Computed values

At the DFT (r2SCAN) level, Au2TeS (Cmc2_1) (remark: doubtful: it relaxed to a cell whose proportions differ from the given one's by over 8%) shows an electronic DOS in a window of about ±0.2 eV centered on the Fermi energy of 0.117 states/eV per atom.